* YAu4P2F in C2/m: the learned potential PET-MAD, at its own relaxed structure and not DFT's MLIP-relaxed volume 20.49 Å^3/atom, MLIP formation energy (MLIP-relaxed structures) -0.957 eV per atom, MLIP energy above competing phases (MLIP-relaxed structures) 161 meV per atom